Calculations on the barium titanium tin oxide Ba2TiSnO6 (Fm-3m, No. 225) (at 1.5 GPa) with r²SCAN yield a unit-cell edge length a of 8.109 Å, a calculated density of 6.693 g cm⁻³, a ⟨d_NN⟩ of 2.167 Å, a distance from titanium to the closest atom in its first coordination shell of 1.980 Å, a longest Ti–neighbour distance in the first coordination sphere of 1.980 Å and a relative volume variation of -0.861 %.